When Ag₂AlBO₄ [P2₁/c] is calculated with r2SCAN, the formation energy with respect to competing phases is 69 meV/atom.